We ran PBEsol on the (001) surface plane of CdInBr3 [Pnma, #62] (d_slab = 15.1 Å) and found that its electron affinity (EA) is 3.7 eV.
We ran BLYP on a neutral Bi vacancy (5-fold site) in a sheet of Bi2Te3 (30-atom cell) and found that its electron affinity (EA) is 3.9 eV.